{"formula": "Si2N2O (disilicon dinitride oxide)", "case": "recoiling N atom, sinoite structure, c < b < a, PKA bonded to 3 Si, 200-atom supercell, 0 K, recoil along [-0.82 0.89 1], 38° from the direction to a bonded neighbor, impact parameter 1.0 Å with the O atom 2.5 Å ahead, single trajectory, PKA energy 20.6 eV", "xc": "r2SCAN molecular dynamics", "instantaneous KE of the primary recoil (t = 2.67 fs) [eV]": 17.02, "instantaneous KE of the primary recoil (t = 4.02 fs) [eV]": 13.27, "instantaneous KE of the primary recoil (t = 5.46 fs) [eV]": 10.51, "instantaneous KE of the primary recoil (t = 7.96 fs) [eV]": 9.71, "instantaneous KE of the primary recoil (t = 11.8 fs) [eV]": 7.43, "instantaneous KE of the primary recoil (t = 17.15 fs) [eV]": 4.05}